Simulation summary

Task: estimate the r²SCAN result for CsCl-type FeAl (spin-restricted).
Answer: net magnetic moment μ 0.00 Bohr magnetons per atom

Q: What does PBEsol, with HSE06's band energies give for LiBaP (#194)?
A: The share of electron resistivity from LA and TA phonon scattering (nearest 5%) is 5 %, the electron transport lifetime τtr is 13 fs, the best-axis electron mobility from a full-matrix-element calculation is 56 cm²/(V s), the abs(S) at ne = 10¹⁸ cm⁻³ (same model) is 510 uV/K, the electron density-of-states effective mass (HSE06) is 1.21 m_0 and the electron mobility perpendicular to the c axis in a tetragonal, trigonal or hexagonal crystal is 56 cm²/(V s).